DFT results

hydroxyl-covered (0001) face of alpha-Al2O3 bearing 15.3 bridged OH groups per square nanometre, C atom (in a molecule with no bond to the surface; bonded to 2 H, C and Ru; one of 2 alike) of intact adsorbed (2,4-dimethylpentadienyl)(ethylcyclopentadienyl)ruthenium, θ = 0.73 nm⁻²; PBEsol ΔSCF on r2SCAN+rVV10 geometries (remark: its lab check passed, but had no case like this); core-level C 1s binding energy (from the vacuum level of the adsorbate-free surface, calibrated to one measured line) 288.12 eV
hexagonal zirconium boride in No. 191, Cl_i defect, P_Cl2 = 1 bar, solid solution only, compounds not considered; r2SCAN (remark: not checked against measurements); log10 of the solubility in Cl atoms per host atom (100 °C) -154.6; log10 of the solubility in Cl atoms per host atom (400 °C) -88.0; log10 of the solubility in Cl atoms per host atom (800 °C) -57.0